DFT results

Ti$_2$AsTe$_2$ (R$\bar{3}$m) was studied in r2SCAN+rVV10, where its electrons per atom (filled shells, Te 5s) equals 1.8, its band centre from the Fermi level (filled shells, Te 5s) equals -11.19 eV, its electrons per atom (filled shells, Te 5p) equals 4.3 and its band centre from the Fermi level (filled shells, Te 5p) equals -2.80 eV.
TiZrS$_4$ (P$\bar{3}$m1) was studied in r2SCAN+rVV10 shifted to the HSE06 gap, where its refractive index at 589 nm (across c) equals 3.84 and its refractive index at 589 nm (along c) equals 3.53.